Calculated properties

AlMe adsorbed on bare Cu(111), coverage 1.14 per nm², intact | vdW-DF2 | shortest bond from adsorbate Al to surface Cu 2.46 Å
AlH(CH3) adsorbed on the Cu-precovered Al-terminated θ-CuAl2(001) surface (21.9 Cu atoms/nm²), 1.46 nm² surface supercell | rev-vdW-DF2 (remark: the surface itself rearranges; a bond is so stretched that an adsorbate may be little more than its pieces; the layer rearranges into a lower form than its reference; an adsorbed state may be short-lived; the layer has a lower arrangement that the search missed; the layer is metastable) | shortest bond from adsorbate Al to surface Cu 2.52 Å | shortest bond from adsorbate H to surface Cu 1.69 Å | Al-C bond length within the adsorbate 1.97 Å | C-H bond length within the adsorbate 1.10 Å